At the MACE-MPA-0 (machine-learned potential) level, MnRh6Co (P-6m2) (-1.2% uniaxial strain along [1-100]) shows a strain energy E_s of 1.997 meV per atom and a uniaxial stress (+ tensile, − compressive) of -3.946 GPa.